Simulation summary

Task: estimate the r2SCAN result for Y₃Ni₄Ge₂Si₂ (Immm).
Answer: ρλ product along the least favorable axis 35.8 ×10⁻¹⁶ Ω m²

Task: estimate the r2SCAN result for Ca3Ga3Al2 (Cmcm).
Answer: ρλ product along the least favorable axis 62.6 ×10⁻¹⁶ Ω m²

Q: What does r2SCAN give for TiAu₂ (I4/mmm)?
A: The ρλ product along the least favorable axis is 94.5 ×10⁻¹⁶ Ω m².

Q: What does r²SCAN+rVV10 give for La₃ScSb₂ (Immm)?
A: The ρλ product along the least favorable axis is 46.6 ×10⁻¹⁶ Ω m² and the transport spin polarisation is 35 %.